Calculated properties

## cubic indium oxide hydroxide [P2₁3, #198]
r²SCAN+rVV10 results
formation energy: -1.60 eV per atom

## cubic tungsten phosphide (W₃P) [Pm3̄n, #223], NM calculation
r²SCAN results
formation energy: 0.25 eV per atom

## tetragonal lithium aluminium oxide [I4̄2d, #122]
HSE06 results
formation energy: -2.81 eV per atom
measured: LiAlO2 (phase not stated): formation enthalpy = -1190 kJ/mol (298 K)

## tetragonal Ni₃Al₄ intermetallic [P4/mmm, #123]
PBE results
formation energy: -0.56 eV per atom